DFT results

RhPt2Al4 in R-3m by r2SCAN+SOC -> volume 15 Å³ per atom
lithium copper sulfide LiCuS in No. 216 by SG4 (remark: doubtful) -> static dielectric constant 11